First-principles data

We ran r2SCAN on a neutral Ca-on-Sb antisite in CaSb in P63/mmc (32-atom cell) and found that its mean radial displacement of the defect's first coordination shell (positive outward) is 0.240 Å and its largest displacement of a host atom is 0.418 Å.
When Cd1 Se8 Zn3 in R3̄ is calculated with MACE-MPA-0 (machine-learned potential), the transverse acoustic velocity v_T in polycrystalline form is 1.931 km/s and the Debye temperature Θ_D from the average sound velocity is 227.2 K.
When Mn substituting for In in InBi in P4/nmm (1 in 16) is calculated with HSE06 (remark: doubtful: it relaxed to a cell whose proportions differ from the given one's by over 8%), the substitutional energy is 0.53 eV.
We ran mBEEF on Ga1 In6 Se1 Te6 in Cm and found that its density of electronic states g(E) within roughly 0.4 eV on either side of the Fermi level is 0.416 states/eV per atom.
We ran LDA on Mg1 S2 Zn1 in Pmn2₁ and found that its computed largest energy gap near the Fermi level is 2.496 eV and its computed HOMO-LUMO energy gap ΔE_HL is 2.496 eV.
We ran GAM on C1 N1 Nb2 Ru2 in Imma and found that its E_form is -0.09 eV/atom.
We ran HSEsol on a (010)-cut slab of Hg3 S4 Zn1 (around 8 Å in thickness, indices relative to the ordered structure's axes, outermost S exchanged for Se) and found that its computed smallest valence-to-conduction band gap at the same k-point is 1.760 eV.
We ran MS0 on Mn substituting for Ga in zinc-blende GaSb in F-43m (1 in 16) and found that its largest local spin magnetic moment μ_spin is 4.073 μ_B.
When Ru5 Si3 in P6₃/mcm is calculated with PBEsol, the density of electronic states g(E) within roughly 0.4 eV on either side of the Fermi level is 0.705 states/eV per atom.
We ran r2SCAN on Nb4 Ta5 Zr1(110) in P4/mmm (thickness t = 9.3 Å) and found that its average nearest-neighbor distance ⟨d_NN⟩ is 2.744 Å, its film thickness (nucleus to nucleus) is 7.232 Å and its minimum distance between any two atoms is 2.648 Å.
We ran PET-OMat-S (machine-learned potential) on a neutral W vacancy in TiNbW2Al12 in Pmmm (32-atom cell, from the pure elements) and found that its E_f is 0.64 eV.
We ran r2SCAN on Ga12 Sc3 Zr1 in P4/mmm and found that its unit-cell parameter a is 4.077 Å and its c lattice constant is 16.32 Å.
When Mo3 S2 Se3 Te1 in Cm is calculated with r²SCAN+D3(BJ)-ATM+SOC, the volume is 20.7 Å^3/atom.
When CrAuF6 in R-3 is calculated with SCAN0, the computed HOMO-LUMO energy gap ΔE_HL is 3.549 eV and the largest local spin magnetic moment μ_spin is 2.783 μ_B.
When B2 Fe1 Rh5 Ti2 in P4/mbm is calculated with mBEEF, the density of electronic states g(E) within roughly 0.4 eV on either side of the Fermi level is 0.637 states/eV per atom, the spin polarisation of the electronic states near the Fermi level is -6.89 % and the largest local spin magnetic moment μ_spin is 3.305 μ_B.
We ran r²SCAN+rVV10 on Cd1 Mg1 S1 Se1(100) in Pmn2₁ (thickness t = 10.4 Å) (remark: doubtful: it includes the strain energy of another functional's geometry) and found that its surface energy per unit area is 0.55 J m-2.
When Zn at the Ga position (ZnGa) (site 2 of 8) in Ga8 S3 Se5 in P3m1 (substitution level 1/24) is calculated with r²SCAN+rVV10 (remark: doubtful: it includes the strain energy of another functional's geometry), the substitutional energy is 0.67 eV.
When Pb substituting for Sn (site 1 of 3) in Ba2Ir3AgSn4 in C222 (1 in 12) is calculated with r²SCAN+SOC (remark: doubtful: it includes the strain energy of another functional's geometry), the substitutional energy is 0.70 eV.
When a neutral Mo vacancy in TaNb2Mo2Si10 in Fmmm (45-atom cell) is calculated with PBEsol, the density of electronic states g(E) within roughly 0.4 eV on either side of the Fermi level is 0.364 states/eV per atom.
When Pb at the Al position (PbAl) (next to 6 Al, 4 Co and 4 Cu) in Al5 Co1 Cu2 Ni2 in P4mm (substitution level 1/20) is calculated with PBEsol (remark: doubtful), the net spin magnetisation per cell is 2.103 μ_B.
When a neutral Si-on-Hf antisite defect (SiHf) in Hf2 Mo3 Si1 in P6₃/mmc (36-atom host supercell, chemical potentials taken from the elemental phases) is calculated with HSE06 (remark: doubtful: it includes the strain energy of another functional's geometry), the E_f is 1.47 eV.
When Ba1 In1 Pt4 in F4̄3m is calculated with HSEsol (remark: doubtful), the density of electronic states g(E) within roughly 0.4 eV on either side of the Fermi level is 0.272 states/eV per atom.
When CoNi3Al4 in Pmmm is calculated with LDA, the density of electronic states g(E) within roughly 0.4 eV on either side of the Fermi level is 0.502 states/eV per atom.
We ran r²SCAN+rVV10 on an ultrathin sheet of Cr1 I1 Se1 in P2₁/m (layer count 2) and found that its m_h* (harmonic average over directions) is 1.698 m_e and its largest local spin magnetic moment μ_spin is 3.093 μ_B.
We ran LDA on Co1 Ga1 Ru1 Zr1(110) in F4̄3m (thickness t = 6.5 Å) (remark: doubtful) and found that its density of electronic states g(E) within roughly 0.2 eV on either side of the Fermi level is 0.833 states/eV per atom.
We ran r²SCAN+rVV10 on Mn1 Na1 O4 Rb2 in P2₁/m and found that its largest local spin magnetic moment μ_spin is 1.544 μ_B.
We ran PBEsol on Mo1 Nb1 Ta4 in Amm2 and found that its density of electronic states g(E) within roughly 0.4 eV on either side of the Fermi level is 1.149 states/eV per atom and its excess enthalpy over a mechanical mixture of Cmmm Nb₅Mo and Cmmm Ta₅Mo is -8.831 meV atom⁻¹.
When Li1 O3(010) in Imm2 (thickness t = 12.4 Å) is calculated with HISS (remark: doubtful: it includes the strain energy of another functional's geometry), the surface energy per unit area is 0.46 J m-2.
When a neutral Zn self-interstitial (Znᵢ) in Rh1 Sn1 Zn1 in F4̄3m (24-atom host supercell, chemical potentials taken from the elemental phases) is calculated with PET-OMAD-S (machine-learned potential), the E_f is -0.17 eV.
We ran r2SCAN on a neutral O vacancy (6-fold site) in Mg6AlO8 in Fm-3m (60-atom cell) and found that its mean radial displacement of the defect's first coordination shell (positive outward) is 0.151 Å and its largest displacement of a host atom is 0.151 Å.
We ran HSE06 on Cl at the F position (ClF) (next to 2 Co) in Ag2 Al1 Co1 F7 in Imma (substitution level 1/28) (remark: doubtful: two programs disagree under PBEsol) and found that its substitutional energy is 1.73 eV.
When a neutral missing W atom (VW) in Co1 Ti2 W1 in P4/mmm (32-atom host supercell, chemical potentials taken from the elemental phases) is calculated with PBEsol, the E_f is 2.24 eV.